1. HgAl$_2$S$_4$ [Fd-3m]: HSE calculated smallest direct gap 2.435 eV